- (0 0 1) Ir₃Li₅ surface (Fmmm): DFT (r2SCAN) surface formation energy 0.71 J m-2
- InZn₂PN₄ (Pc): r2SCAN+rVV10 calculated density 6.01 g cm⁻³, cohesive energy of the solid 4.09 eV atom⁻¹
- KGa(SO4)2 (C2/m): DFT (r2SCAN) stabilization energy due to electron self-trapping 1.08 eV, electron polaron level depth (E_CBM − ε_pol) 3.20 eV
- (1 3 1) Hf₃GeN surface (Cmcm): DFT (r2SCAN) surface formation energy 1.96 J m-2
- (101̄2) ZrY₂N₃ surface (P3̄m1): DFT (r2SCAN) surface formation energy 1.27 J m-2
- Sn₂Al₆Co (P6̄2m): DFT (r2SCAN) calculated density 4.64 g cm⁻³, energy relative to competing phases 138 meV atom⁻¹, cohesive energy of the solid 3.68 eV atom⁻¹, density of states at the Fermi energy 0.27 per eV per atom
- In₂HfMg (P4/mmm): DFT (r2SCAN) computed energy gap 0.00 eV
- Y₂Sr₂O₅ (Cmcm): DFT (r2SCAN) bulk modulus 119 GPa